Q: What does rev-vdW-DF2 with HSE06 band edges give for Ti_i in t-Te (atoms exchanged with reservoirs of the pure elements) (remark: an unsure finite-size correction; a lower state may be missing; not checked against measurements)?
A: The formation energy for E_F in the middle of the band gap is -0.28 eV and the equilibrium charge state for a mid-gap Fermi level is 2 e.

Q: What does rev-vdW-DF2 give for CH2NH(ads) on NiSi(111) with Ni/Si termination?
A: The d(C_ads–Si_surf), shortest is 1.96 Å, the d(N_ads–Si_surf), shortest is 1.92 Å, the r(C–H) within the adsorbate is 1.10 Å, the r(C–N) within the adsorbate is 1.51 Å and the r(N–H) within the adsorbate is 1.03 Å.